{"compound": "FeLiS2", "space_group": "P3m1, no. 156", "method": "r²SCAN", "theoretical min. direct gap [eV]": 0.93}
{"compound": "AgFeS2", "space_group": "Pmc21", "method": "r2SCAN+rVV10", "theoretical min. direct gap [eV]": 1.03}
{"compound": "VMnF5", "space_group": "C2/c, no. 15", "method": "r2SCAN+U", "theoretical min. direct gap [eV]": 1.73}
{"compound": "Cu3PdTe2I3", "space_group": "P3m1", "method": "HSE06", "theoretical min. direct gap [eV]": 0.51}
{"compound": "AcBO3", "space_group": "Pnma", "method": "HSE06", "theoretical min. direct gap [eV]": 6.65}
{"compound": "LiTiPdGa", "space_group": "F-43m", "method": "HSE06", "theoretical min. direct gap [eV]": 1.69, "mass per unit volume [g cm⁻³]": 6.82}
{"compound": "dirhenium decachloride (ReCl5)", "space_group": "C2/c, no. 15", "method": "HSE06", "theoretical min. direct gap [eV]": 1.38}
{"compound": "CuInSiTe4", "space_group": "I-4", "method": "HSE06", "theoretical min. direct gap [eV]": 1.90}
{"compound": "HgP2N4", "space_group": "Ama2, no. 40", "method": "HSE06", "theoretical min. direct gap [eV]": 3.49}
{"compound": "As2SeS2", "space_group": "C2, no. 5", "method": "HSE06", "theoretical min. direct gap [eV]": 1.91}
{"compound": "CuLa2CsS4", "space_group": "C2/m, no. 12", "method": "HSE06", "theoretical min. direct gap [eV]": 2.93}
{"compound": "LiRb2As7", "space_group": "R3, no. 146", "method": "HSEsol", "theoretical min. direct gap [eV]": 2.21, "mass per unit volume [g cm⁻³]": 3.68, "E_compound − E_competing phases [meV/atom]": 28}
{"compound": "In5CsTe8", "space_group": "I-4m2, no. 119", "method": "r²SCAN", "theoretical min. direct gap [eV]": 1.15}
{"compound": "AlCdSbTe", "space_group": "R3m, no. 160", "method": "HSE06", "theoretical min. direct gap [eV]": 1.78}
{"compound": "TcMnI6", "space_group": "P312, no. 149", "method": "r2SCAN+U+rVV10", "theoretical min. direct gap [eV]": 0.97}
{"compound": "AlCdGeN3", "space_group": "Cc, no. 9", "method": "HSEsol", "theoretical min. direct gap [eV]": 2.80, "E_compound − E_competing phases [meV/atom]": 74}
{"compound": "MoBe2ZnN4", "space_group": "P-42m, no. 111", "method": "r2SCANh", "theoretical min. direct gap [eV]": 3.03, "mass per unit volume [g cm⁻³]": 4.99}
{"compound": "ordered Sr0.5Ca0.5SiN2", "space_group": "Pc, no. 7", "method": "HSE06", "theoretical min. direct gap [eV]": 5.00}
{"compound": "AgLiRbCl3", "space_group": "Cc, no. 9", "method": "HSE06", "theoretical min. direct gap [eV]": 4.49, "mass per unit volume [g cm⁻³]": 2.88, "E_compound − E_competing phases [meV/atom]": 14}
{"compound": "BiYbO4", "space_group": "Fddd, no. 70", "method": "r²SCAN", "theoretical min. direct gap [eV]": 0.09}
{"compound": "BaLiSb", "space_group": "P-62m, no. 189", "method": "HSEsol", "theoretical min. direct gap [eV]": 1.14, "theoretical band gap with SOC [eV]": 1.01, "mass per unit volume [g cm⁻³]": 4.71, "E_compound − E_competing phases [meV/atom]": 58}
{"compound": "BaPoO3", "space_group": "R-3c, no. 167", "method": "HSE06", "theoretical min. direct gap [eV]": 0.25}
{"compound": "ordered ZrBr0.5Cl2.5", "space_group": "Amm2, no. 38", "method": "HSE06", "theoretical min. direct gap [eV]": 1.18}
{"compound": "NiTaRbAs2", "space_group": "I-4m2, no. 119", "method": "HSE06", "theoretical min. direct gap [eV]": 0.36}
{"compound": "Th3CeO8", "space_group": "Cmmm, no. 65", "method": "r²SCAN", "theoretical min. direct gap [eV]": 2.12}
{"compound": "Mg2SrBr6", "space_group": "P-31m, no. 162", "method": "HSE06+D3", "theoretical min. direct gap [eV]": 5.38, "mass per unit volume [g cm⁻³]": 3.92}
{"compound": "rhombohedral barium metatitanate", "space_group": "R3m, no. 160", "method": "HSE06", "theoretical min. direct gap [eV]": 4.33, "expt.": "BaTiO3 (tetragonal, P4mm): smallest direct gap 3.05 eV (single crystal, 298 K, from k^2 extrapolation, optical absorption edge)"}
{"compound": "Ba3CaSi2O8", "space_group": "P-3m1", "method": "HSE06", "theoretical min. direct gap [eV]": 6.48}
{"compound": "ScTeI", "space_group": "P3m1, no. 156", "method": "HSE06", "theoretical min. direct gap [eV]": 2.66}
{"compound": "Sc2Sr2S5", "space_group": "Cmcm, no. 63", "method": "HSE06", "theoretical min. direct gap [eV]": 2.47}
{"compound": "ThRaCl6", "space_group": "Fdd2, no. 43", "method": "PBE", "theoretical min. direct gap [eV]": 4.80}
{"compound": "TlNaK2As2", "space_group": "Ibam, no. 72", "method": "HSEsol", "theoretical min. direct gap [eV]": 0.89, "mass per unit volume [g cm⁻³]": 4.30}